CCSD(T)//PBE0-D3(BJ) predicts that the gas-phase reaction TaF4(SH) → TaF4 + SH (remark: not checked against measurements) has a bond dissociation enthalpy at 298 K of 328.2 kJ/mol.
HISS gives N occupying the oxygen site in amorphous 1:2:1 In-Ga-Zn oxide (at an O site with original Ga–O bond lengths of 1.82, 1.85 and 2.09 Å, EF at the CBM, referenced to ½N2 and ½O2) (remark: a learned potential made the glass; not checked against measurements, and a related check on crystals missed; one site in one model) a defect formation energy, q = -1 of 3.29 eV.
rev-vdW-DF2 predicts that the band of the antisymmetric Si-H stretch of SiH3 bonded to Ge (2 modes per cell) at the reacting site after the step SiH3Cl(g) → SiH3* + Cl* (at neighbouring atoms of two dimers in one row (bare Ge and bare Ge)) on Si(001)-2×1 with all other surface sites capped by H (lateral cell size 2.4 nm²) (remark: not checked against measurements; the product may have lower forms) has an out-of-plane IR intensity per cell of 7.7 km/mol.
r2SCAN+rVV10 predicts that the band of the bend of OH bonded to Al (mixed with the antisymmetric Al-O stretch of OH bonded to three Al; bend of OH bonded to three Al; 7 modes per cell) on hydroxylated α-Al2O3(0001) surface with 5.1 terminal and 5.1 bridging OH groups per nm² (lateral cell size 1.4 nm²) (remark: such values missed their lab check in r2SCAN+rVV10) has a mean harmonic wavenumber weighted by IR intensity of 665 cm^-1.
HSE06 on r2SCAN geometries gives an O atom (bonded to 1 In and 2 Ga; 3.94 Å from the defect) at an O vacancy (charge 0; the missing O was bonded to 2 In, 1 Ga and 1 Zn; nearest metals In at 1.8 Å, In at 1.9 Å, Ga at 2.2 Å, Zn at 2.5 Å and Ga at 3.6 Å) in In-Ga-Zn oxide (amorphous, 1:3:2 metal atomic ratio) (remark: such values missed their lab check; a learned potential made the glass) a ¹⁷O C_Q of 5.66 MHz.
r2SCAN+rVV10 gives a Pbcn Hf0.5Zr0.5O2 (100) slab in vacuum (6 cation layers) (uncapped, strained +1.5% along both in-plane axes, Hf and Zr each occupying every other cation plane, face indexed on a 4.9 × 5.7 × 5.2 Å lattice) (remark: not checked against measurements) a mean bond length in cation plane 1 from each surface, averaged over both sides of 2.016 Å, a mean bond length in cation plane 2 from each surface, averaged over both sides of 2.092 Å and a mean bond length in cation plane 3 from each surface, averaged over both sides of 2.094 Å.
r2SCAN-D4/SMD//B3LYP-D4 predicts that the cleavage of the Ge–Si bond by HF in water for the Ge(SiH3)2F-SiH3 cluster model of SiGe (3 additional explicit H₂O, etchant at 1 mol L⁻¹, associative reaction path) (remark: this method missed its lab check; ωB97M-V's barriers for Ge and SiGe are far above those from measured etch rates) has an activation free energy at 25 °C (largest rise from the reactants or any earlier minimum) of 152.6 kJ/mol and a log10 of the Eyring rate constant per bond (s⁻¹) at 25 °C and 1 M etchant of -13.9.
ωB97X-D3(BJ) gives gaseous AgMe⁺ (doublet, cation of: methylsilver) an E_ZPE of 0.906 eV, a harmonic wavenumber of the lowest-frequency vibration of 271 cm^-1 and a highest harmonic frequency of 3249 cm^-1.
rev-vdW-DF2 gives the SiH2OC(CF3)(CHC(CF3)(O)) adsorbate on Ru(0001) a q_Bader(ads) of -0.81 e, a ΔΦ upon adsorption (1 adsorbate per 1.59 nm²) of 0.27 eV and a highest harmonic vibrational frequency of the adsorbate of 2417 cm^-1.
r2SCAN meta-GGA gives P in the symmetric tilt Σ3(112)/[1-10] GB of fcc Rh (one solute per 0.71 nm² of boundary area) (remark: this method missed its lab check) a solute binding energy at the most stable site relative to a substitutional site in bulk Rh, negative if bound of -1.41 eV.
HSE06 on r2SCAN geometries predicts that an O atom (bonded to 3 In and 1 Zn; 3.66 Å from the defect) at interstitial H (charge -1; as a hydroxyl; nearest metals Zn at 2.0 Å, In at 2.4 Å, In at 2.7 Å, In at 2.7 Å and In at 3.0 Å) in amorphous ternary oxide containing indium and zinc in a mole ratio of 1 to 1 (remark: such values missed their lab check; a learned potential made the glass; metals trap two of the electrons, and in HSE06 such forms are almost never as stable as charge +1) has a ¹⁷O C_Q of 2.50 MHz.
RPBE on r2SCAN geometries gives the Mn interstitial in tantalum silicide (TaSi2) in P6_222 (remark: not checked against measurements) an impurity formation energy of Mn with μ_Mn = E_bulk(Mn) of 1.91 eV.
r2SCAN+rVV10 predicts that AlMe2Cl adsorbed on amorphous InGaZnO4 with 6.9 OH per nm² (molecular adsorption, coverage 0.86 nm⁻²) (remark: not checked against measurements; one small patch, and a learned potential made the glass; counts from the monomer, though the vapour can be largely dimers; the surface is metastable, as it has a lower form; a bond of the surface opens) has an adsorption energy (negative if bound) of -2.31 eV.
r2SCAN molecular dynamics predicts that one impact of a neutral 5 eV Ar atom on graphite(0001) surface (polar angle of incidence 45°, impact parameters of 1.90 Å and 1.47 Å with respect to two first-layer C atoms, surface temperature 0 K, depth counted downward from the top host atom) (remark: the total energy wasn't well conserved; one trajectory, not a mean) has a slab KE at t = 80.6 fs of 0.95 eV, a slab KE at t = 98.8 fs of 0.99 eV, a slab KE at t = 117 fs of 0.79 eV, a slab KE at t = 135.2 fs of 0.80 eV, a slab KE at t = 153.3 fs of 0.98 eV and a slab KE at t = 194.9 fs of 1.40 eV.
LC-ωPBE-D3(BJ)/SMD//B3LYP-D4 predicts that acid hydrolysis of the Si–O bond in the SiO2 cluster model Si(OSiH3)F2-OSiH3 by aqueous H3O⁺ (3 additional explicit H₂O, etchant at 1 mol L⁻¹, associative reaction path) (remark: this method missed its lab check; probably too high, as the hydronium must stay beside the bond) has an activation free energy at 25 °C (largest rise from the reactants or any earlier minimum) of 81.2 kJ/mol and a log10 of the Eyring rate constant per bond (s⁻¹) at 25 °C and 1 M etchant of -1.4.
r2SCAN+rVV10 predicts that a loss peak (mostly the rock of CH3 bonded to N) in the infrared difference spectrum (after less before, reacting groups only, field normal to the surface, 20 cm-1 line width) of the step O-Hf(C5H5)(NMe2)2* → O-HfH(C5H5)(NMe2)* + MeN=CH2 (earlier: HfCp(NMe2)3 binds at O-H and loses NMe2 as HNMe2) on hydroxylated α-cristobalite SiO2(101) (single silanols, 4.9 OH/nm²) (lateral cell size 1.6 nm²) (remark: such values missed their lab check in r2SCAN+rVV10; the product may have lower forms) has a harmonic vibrational wavenumber ν̃ of 1160 cm^-1.